With optB88-vdW//r2SCAN+rVV10, we obtain for the reaction [C6H4S]H* + RuO4 → [C6H4S]ORuO2(OH)* at a full inhibitor layer of benzenethiol (bound by PhSH + NH2* → C6H5S* + NH3; 3.4 per nm²), less one molecule per cell, on a-Si$_{3}$N$_{4}$ with 4.3 NH$_{2}$/nm² and 4.3 NH/nm² (1.16 nm² cell) (remark: not checked against measurements; from a constrained structure, not a true saddle; its edge-sharing tetrahedra may be unusually reactive; one patch of a glass that a learned potential made; the slab has a lower form; the true top may be higher) a ΔE$_{TS}$ (vs. separated reactants) of 0.19 eV and a ΔE‡ (from the adsorbed state) of 0.78 eV.
With r2SCAN+rVV10, we obtain for the reaction O-[C3H9Si]* + Ru(EtCp)2 → O-Ru(EtCp)* + [C3H9Si]EtCp (Ru(EtCp)2 = bis(ethylcyclopentadienyl)ruthenium) at a full inhibitor layer of (diethylamino)trimethylsilane (bound by SiMe3(NEt2) + H* → SiC3H9* + C4H11N; 2.8 per nm²), less one molecule per cell, on OH-terminated amorphous SiO$_{2}$ (4.1 OH nm⁻²) (1.45 nm² cell) (remark: not checked against measurements; a higher saddle may lie on the way; from a constrained structure, not a true saddle; one patch of a glass that a learned potential made; the slab has a lower form) a ΔE$_{TS}$ (vs. separated reactants) of 3.05 eV and a ΔE‡ (from the adsorbed state) of 3.87 eV.
Calculations on the reaction Si(nBu)(OH)3 → Si(nBu)(OH)2* + OH* (Si(nBu)(OH)3 = butyltrihydroxysilane) on Cu(111) (clean surface) (0.88 nm² cell) with optB88-vdW//r2SCAN+rVV10 (remark: r2SCAN+rVV10 missed its lab check on barriers) yield a ΔE$_{TS}$ (vs. separated reactants) of 0.45 eV.
With rev-vdW-DF2//r2SCAN+rVV10, we obtain for the reaction MoO2Cl2 → MoOCl2* + O* at a full inhibitor layer of butanal (bound by butanal → C4H7O* + ½ H2; 4.0 per nm²) on W(110) (clean surface) (1.48 nm² cell) (remark: not checked against measurements; the inhibitors move aside, over an unknown barrier) a ΔE$_{TS}$ (vs. separated reactants) of -1.29 eV, a transition-state destabilization by the inhibitor (positive if raised), inhibited minus uninhibited surface at their respective best sites of 3.08 eV and an energy change of reaction from isolated reactants to adsorbed products of -1.74 eV.
With rev-vdW-DF2//r2SCAN+rVV10, we obtain for the reaction O-H* + MoO2Cl2 → O-MoO2Cl* + HCl at a full inhibitor layer of (dimethylamino)trimethylsilane (bound by SiMe3(NMe2) + H* → SiC3H9* + C2H7N; 2.5 per nm²), less one molecule per cell, on OH-terminated amorphous HfO$_{2}$ (6.7 OH nm⁻²) (1.19 nm² cell) (remark: not checked against measurements; one patch of a glass that a learned potential made) a ΔE$_{TS}$ (vs. separated reactants) of -0.54 eV, a ΔE‡ (from the adsorbed state) of 0.68 eV, a transition-state destabilization by the inhibitor (positive if raised), inhibited minus uninhibited surface at their respective best sites of 0.26 eV, an energy change of reaction from isolated reactants to adsorbed products of -0.94 eV and a ΔE, separated reactants → separated products of -0.57 eV.
With rev-vdW-DF2//r2SCAN+rVV10, we obtain for the reaction C4H11OSi* + H2O → SiMe3(OMe) + OH* at a full inhibitor layer of methoxytrimethylsilane (bound by SiMe3(OMe) → SiC4H11O* + ½ H2; 2.5 per nm²) on Ru(0001) (clean surface) (1.57 nm² cell) (remark: r2SCAN+rVV10 missed its lab check on layers' densities and losses; some of the layer's molecules broke further as it was packed) a ΔE$_{TS}$ (vs. separated reactants) of 0.48 eV, an energy change of reaction from isolated reactants to adsorbed products of -0.25 eV, a ΔE, separated reactants → separated products of 0.41 eV, a ΔE$_{r}$ for non-interacting reactants going to non-interacting products, with the surface annealed of 0.25 eV and an energy cost of desorbing the volatile by-product of 0.66 eV.
Calculations on the reaction O-H* + MoO2Cl2 → O-MoO2Cl* + HCl at a full inhibitor layer of iodoethane (bound by EtI + H* → C2H5* + HI; 4.5 per nm²), less one molecule per cell, on OH-terminated amorphous Al$_{2}$O$_{3}$ (7.2 OH nm⁻²) (1.11 nm² cell) with optB88-vdW//r2SCAN+rVV10 (remark: not checked against measurements; one patch of a glass that a learned potential made; the slab has a lower form) yield a ΔE$_{TS}$ (vs. separated reactants) of -0.43 eV, a ΔE‡ (from the adsorbed state) of 0.65 eV, an energy change of reaction from isolated reactants to adsorbed products of -0.88 eV and a ΔE, separated reactants → separated products of -0.54 eV.